compound	symmetry	system	method	remark	result	measured
TiSiC2	P3m1	-0.8% biaxial strain in the (11-20) plane	HSE06	-	calculated lowest direct band-gap energy E_dir 1.683 eV	-
tetragonal Cu₂Sn₃CdO₆	P4mm	-	LDA	-	density of states N(E) averaged over approximately EF ± 0.4 eV 0.259 states/eV per atom	-
orthorhombic WHfO₅	Pmc2₁	-	HSE06	-	calculated Eg 3.6 eV	-
Bi2Ru2O7	Fd-3m	-1% biaxial strain in the (001) plane	LDA	doubtful: the gap is so narrow that the bands may be crossed or inverted	calculated lowest direct band-gap energy E_dir 0.188 eV	-
tetragonal ordered Sc₀.₅Al₀.₅N	P4/mmm	-	PBEsol	-	second-order elastic constant C33 404.6 GPa; second-order elastic constant C44 201.3 GPa	-
rhombohedral TaTiSi₂	R3̄m	-	PBE	-	density of states N(E) averaged over approximately EF ± 0.2 eV 0.597 states/eV per atom; ⟨vF⟩ 4.095 10⁵ m/s	-
monoclinic ZrHf₂SiO₈	P2	-	r2SCAN	-	average of the 6 shortest interatomic distances from the Si site 1.829 Å	-
rhombohedral CuNi₂Co	R3m	-	PBEsol	-	mean atomic volume 11 Å^3/atom	-
hexagonal MnB₂	P6/mmm	-	LDA	not the ground state	density of states N(E) averaged over approximately EF ± 0.2 eV 0.339 states/eV per atom; ⟨vF⟩ 4.632 10⁵ m/s; spin polarization near the Fermi level -0.65 %; maximum spin magnetic moment on a single atom 1.682 Bohr magnetons	ordered moment = 2.6 μB (for Mn, 77 K)
trigonal Sn₃SrBa₂O₉	P3̄m1	-	rigid-ion Morse (force field)	-	K0 154 GPa	-
monoclinic AlCuI₃Br	Cm	-	rVV10	-	calculated lowest direct band-gap energy E_dir 0.793 eV	-
orthorhombic Co₂Mn₂N	Cmmm	under uniaxial strain of +1.5% in the [100] direction	PBEsol	-	mean atomic volume 10 Å^3/atom	-